{"compound": "reaction ScCp2Cl* → ScCpCl* + (Cp)* on Al/Sc-terminated Al3Sc(111) precovered with 5.4 C2H5 per nm²", "system": "slab area 2.03 × 10⁻¹⁴ cm² per cell", "method": "rev-vdW-DF2", "remark": "this method missed its lab check on clean surfaces' barriers; the layer rearranges into a higher form than its reference, and a lower one may exist; it binds differently on the clean surface; DFT didn't follow the whole path; the clean surface's value is doubtful", "change in transition-state energy from the clean surface, with both energies relative to the gas [eV]": 3.29}
{"compound": "reaction Ti(N(CH3)2)2Cl2* → Ti(N(CH3)2)2Cl* + Cl* on Al-terminated γ-TiAl(110) precovered with 7.3 CH3 per nm²", "system": "slab area 1.37 × 10⁻¹⁴ cm² per cell", "method": "rev-vdW-DF2", "remark": "this method missed its lab check on clean surfaces' barriers; the barrier may be far too high, as the path may not begin at the reactant's lowest pose; the surface itself rearranges; counts from the reactant's rearranged layer; it binds differently on the clean surface", "change in transition-state energy from the clean surface, with both energies relative to the gas [eV]": 1.98}
{"compound": "reaction CH3OH* → CH3* + OH* on Rh(211) precovered with 1.7 hfac per nm²", "system": "1.78 nm² cell, hfac: hexafluoroacetylacetonate", "method": "rev-vdW-DF2", "remark": "this method missed its lab check on clean surfaces' barriers; the layer has a lower arrangement that the search missed; the search may have missed a lower arrangement of the layer; the clean surface's cell may differ in width", "change in transition-state energy from the clean surface, with both energies relative to the gas [eV]": -0.28}
{"compound": "transfer of one chlorine atom from RhCl(CO)2* to the surface, leaving Rh(CO)2*, on H-modified RhAl(110) (Al/Rh-terminated, 11.9 preadsorbed H/nm²)", "system": "slab area 1.01 × 10⁻¹⁴ cm² per cell", "method": "RPBE//rev-vdW-DF2", "remark": "the barrier may be too high, as the path starts above the reactants' lowest state; the saddle has no imaginary mode on a rigid slab; the clean surface's value is doubtful", "change in transition-state energy from the clean surface, with both energies relative to the gas [eV]": 0.61}
{"compound": "transfer of one hydrogen atom from CoH(PF3)4* to the surface, leaving Co(PF3)4*, on I-modified CoSi(100) (Co/Si-terminated, 3.8 preadsorbed I/nm²)", "system": "slab area 1.56 × 10⁻¹⁴ cm² per cell", "method": "rev-vdW-DF2", "remark": "this method missed its lab check on clean surfaces' barriers; the search may have missed a lower arrangement of the layer; the clean surface's value is doubtful", "change in transition-state energy from the clean surface, with both energies relative to the gas [eV]": 0.53}
{"compound": "WOCl4* → WOCl3* + Cl* on tetragonal WSi2(112), Si-terminated, 3.2 N(CH3)2 nm⁻² precoverage", "system": "slab area 1.24 × 10⁻¹⁴ cm² per cell", "method": "r2SCAN+rVV10//rev-vdW-DF2", "remark": "the same calculation in rev-vdW-DF2 missed its lab check on clean surfaces' barriers; the layer rearranges into a higher form than its reference, and a lower one may exist; the clean surface was searched harder than the layer; the clean surface's value is doubtful", "change in transition-state energy from the clean surface, with both energies relative to the gas [eV]": 0.88}
{"compound": "the reaction SiH3N(CH3)2* → SiH2N(CH3)2* + H* on Ni/Si-terminated NiSi(111) precovered with 1.9 dmap per nm²", "system": "1.54 nm² cell, dmap: 1-dimethylamino-2-propoxide", "method": "RPBE//rev-vdW-DF2", "remark": "the layer has a lower arrangement that the search missed; it binds differently on the clean surface; the clean surface's cell may differ in width; the clean surface's value is doubtful", "change in transition-state energy from the clean surface, with both energies relative to the gas [eV]": 0.15}
{"compound": "the reaction AlCl3* → AlCl2* + Cl* on Al/Ir-terminated IrAl(110) precovered with 7.8 Cl per nm²", "system": "1.02 nm² cell", "method": "RPBE//rev-vdW-DF2", "remark": "the layer rearranges into a higher form than its reference, and a lower one may exist; only an estimate, as no saddle converged; the clean surface's value is doubtful", "change in transition-state energy from the clean surface, with both energies relative to the gas [eV]": 3.76}
{"compound": "HCOOH* dissociation into HCOO* + H* on the Ru(10-15) surface at an acac coverage of 1.8 nm⁻²", "system": "1.69 nm² cell, acac: acetylacetonate", "method": "rev-vdW-DF2", "remark": "this method missed its lab check on clean surfaces' barriers; the barrier may be far too high, as the path may not begin at the reactant's lowest pose; the clean surface's value is doubtful; the clean surface's cell may differ in width", "change in transition-state energy from the clean surface, with both energies relative to the gas [eV]": -0.28}
{"compound": "the reaction SiH3Cl* → SiH2Cl* + H* on Si-terminated NbSi2(10-12) precovered with 5.2 I per nm²", "system": "1.53 nm² cell", "method": "r2SCAN+rVV10//rev-vdW-DF2", "remark": "the same calculation in rev-vdW-DF2 missed its lab check on clean surfaces' barriers; the saddle has no imaginary mode on a rigid slab; the layer rearranges into a higher form than its reference, and a lower one may exist; getting through the layer probably has a higher barrier; it binds differently on the clean surface", "change in transition-state energy from the clean surface, with both energies relative to the gas [eV]": 0.70}
{"compound": "the reaction AlH(CH3)2* → AlH(CH3)* + CH3* on Al-terminated Al3Ta(110) precovered with 7.2 Br per nm²", "system": "1.4 nm² cell", "method": "r2SCAN+rVV10//rev-vdW-DF2", "remark": "the same calculation in rev-vdW-DF2 missed its lab check on clean surfaces' barriers; the layer has a lower arrangement that the search missed; the surface itself rearranges; counts from the reactant's rearranged layer; the top may be too high, as its layer is in a higher form than the reactant's; may include a further rebuilding of the surface; it binds differently on the clean surface", "change in transition-state energy from the clean surface, with both energies relative to the gas [eV]": 0.60}
{"compound": "HCOOH(ads) → HCOO(ads) + H(ads) on Mo(110) at a (CH3)3CN precoverage of 2.9 nm⁻²", "system": "slab area 1.75 × 10⁻¹⁴ cm² per cell", "method": "r2SCAN+rVV10//rev-vdW-DF2", "remark": "the same calculation in rev-vdW-DF2 missed its lab check on clean surfaces' barriers; the clean surface's cell may differ in width", "change in transition-state energy from the clean surface, with both energies relative to the gas [eV]": 0.20}
{"compound": "the reaction H2O2* → 2 OH* on Ir(111) precovered with 1.9 (Cp) per nm²", "system": "1.61 nm² cell", "method": "r2SCAN+rVV10//rev-vdW-DF2", "remark": "the same calculation in rev-vdW-DF2 missed its lab check on clean surfaces' barriers; the layer has a lower arrangement that the search missed; the clean surface's cell may differ in width", "change in transition-state energy from the clean surface, with both energies relative to the gas [eV]": -0.02}
{"compound": "reaction Al(CH3CH(CH2)CH3)3* → Al(CH3CH(CH2)CH3)2* + CH3CH(CH2)CH3* on Al-terminated RuAl(100) precovered with 6.2 CO per nm²", "system": "slab area 1.61 × 10⁻¹⁴ cm² per cell", "method": "r2SCAN+rVV10//rev-vdW-DF2", "remark": "the same calculation in rev-vdW-DF2 missed its lab check on clean surfaces' barriers; the barrier may be far too high, as the path may not begin at the reactant's lowest pose; the layer rearranges into a higher form than its reference, and a lower one may exist; the clean surface was searched harder than the layer; only an estimate, as no saddle converged; it binds differently on the clean surface", "change in transition-state energy from the clean surface, with both energies relative to the gas [eV]": 0.35}
{"compound": "dissociation of adsorbed SiH3N(CH3)2 into adsorbed N(CH3)2 and SiH3 on the Si-terminated TaSi2(10-12) surface precovered with 11.8 silicon atoms per nm²", "system": "slab area 1.53 × 10⁻¹⁴ cm² per cell", "method": "RPBE//rev-vdW-DF2", "remark": "it binds differently on the clean surface", "change in transition-state energy from the clean surface, with both energies relative to the gas [eV]": 0.56}
{"compound": "the reaction Si3H8* → SiH3SiHSiH3* + H* on Si-terminated IrSi(011) (axes b < a < c) precovered with 2.5 CH2CHCH2 per nm²", "system": "1.57 nm² cell", "method": "optB88-vdW//rev-vdW-DF2", "remark": "the same calculation in rev-vdW-DF2 missed its lab check on clean surfaces' barriers; the layer rearranges into a higher form than its reference, and a lower one may exist; it binds differently on the clean surface; the clean surface's value is doubtful", "change in transition-state energy from the clean surface, with both energies relative to the gas [eV]": 1.10}
{"compound": "SiH4* + F* → SiH3* + HF* step on Si-terminated Mo3Si(110) bearing a F precoverage of 17.7 atoms per nm²", "system": "slab area 1.35 × 10⁻¹⁴ cm² per cell", "method": "optB88-vdW//rev-vdW-DF2", "remark": "the same calculation in rev-vdW-DF2 missed its lab check on clean surfaces' barriers; the surface itself rearranges; the layer rearranges into a higher form than its reference, and a lower one may exist; only an estimate, as no saddle converged; it binds differently on the clean surface", "change in transition-state energy from the clean surface, with both energies relative to the gas [eV]": 3.10}
{"compound": "SiH2I2* → SiHI2* + H* on tetragonal MoSi2(112), Si-terminated, 1.8 C6H6 nm⁻² precoverage", "system": "slab area 1.65 × 10⁻¹⁴ cm² per cell", "method": "rev-vdW-DF2", "remark": "this method missed its lab check on clean surfaces' barriers; the clean surface was searched harder than the layer; the clean surface's cell may differ in width", "change in transition-state energy from the clean surface, with both energies relative to the gas [eV]": 0.02}
{"compound": "the reaction Ni(tmeda)Cl2* → NiCl2* + tmeda* on Al/Ni-terminated NiAl(110) precovered with 7.3 CH3 per nm²", "system": "1.64 nm² cell, tmeda: tetramethylethylenediamine", "method": "r2SCAN+rVV10//rev-vdW-DF2", "remark": "the same calculation in rev-vdW-DF2 missed its lab check on clean surfaces' barriers; the clean surface's value is doubtful; DFT didn't follow the whole path; may be bound too weakly, as this method favours another spin; it binds differently on the clean surface", "change in transition-state energy from the clean surface, with both energies relative to the gas [eV]": 0.67}
{"compound": "the reaction Co(EtCp)2* → Co(EtCp)* + (EtCp)* on Si-terminated CoSi2(111) precovered with 2.7 N(CH3)2 per nm²", "system": "1.49 nm² cell", "method": "optB88-vdW//rev-vdW-DF2", "remark": "the same calculation in rev-vdW-DF2 missed its lab check on clean surfaces' barriers; the clean surface's value is doubtful", "change in transition-state energy from the clean surface, with both energies relative to the gas [eV]": 0.68}
{"compound": "reaction Ti(N(CH3)2)2Cl2* → Ti(N(CH3)2)2Cl* + Cl* on Al-terminated Al3Ti(110) precovered with 17.1 H per nm²", "system": "slab area 1.4 × 10⁻¹⁴ cm² per cell", "method": "rev-vdW-DF2", "remark": "this method missed its lab check on clean surfaces' barriers; the barrier may be far too high, as the path may not begin at the reactant's lowest pose; the layer rearranges into a higher form than its reference, and a lower one may exist; the search may have missed a lower arrangement of the layer; it binds differently on the clean surface", "change in transition-state energy from the clean surface, with both energies relative to the gas [eV]": 0.88}
{"compound": "the reaction Si3H8* → SiH3SiHSiH3* + H* on Si-terminated C54-TiSi2(111) precovered with 8.8 Br per nm²", "system": "1.36 nm² cell", "method": "optB88-vdW//rev-vdW-DF2", "remark": "the same calculation in rev-vdW-DF2 missed its lab check on clean surfaces' barriers; the layer has a lower arrangement that the search missed; the surface itself rearranges; counts from the reactant's rearranged layer; the top may be too high, as its layer is in a higher form than the reactant's; the search may have missed a lower arrangement of the layer; may include a further rebuilding of the surface; the layer is metastable; it binds differently on the clean surface; the clean surface's value is doubtful", "change in transition-state energy from the clean surface, with both energies relative to the gas [eV]": 2.40}
{"compound": "the reaction Cu(hfac)(vtms)* → Cu(vtms)* + hfac* on Al-terminated θ-CuAl2(001) precovered with 13.7 H per nm²", "system": "1.83 nm² cell, hfac: hexafluoroacetylacetonate, vtms: vinyltrimethylsilane, SiC5H12", "method": "rev-vdW-DF2", "remark": "this method missed its lab check on clean surfaces' barriers; the surface itself rearranges; the layer rearranges into a higher form than its reference, and a lower one may exist; may include a further rebuilding of the surface; it binds differently on the clean surface", "change in transition-state energy from the clean surface, with both energies relative to the gas [eV]": 0.59}
{"compound": "the reaction Si2Cl6* → SiCl2SiCl3* + Cl* on Ni-terminated δ-Ni2Si(100) (axes b < a < c) precovered with 13.4 Si per nm²", "system": "1.05 nm² cell", "method": "rev-vdW-DF2", "remark": "this method missed its lab check on clean surfaces' barriers; the saddle is mainly another motion than the bond's breaking; it binds differently on the clean surface; the clean surface's value is doubtful", "change in transition-state energy from the clean surface, with both energies relative to the gas [eV]": 0.67}